First-principles data

DFT (r2SCAN) run on orthorhombic Cr1 V5 (Cmmm) finished: shear modulus G = 32.2 GPa, Young's modulus = 90.8 GPa, lateral contraction ratio ν = 0.41, D_calc = 6.56 g/cm3, bulk modulus = 164 GPa, universal elastic anisotropy (A_U) = 3.2
r2SCAN+U+rVV10 run on trigonal Cl6 V1 Zr1 (P-31c) finished: m_h* (ab plane) = 18 m₀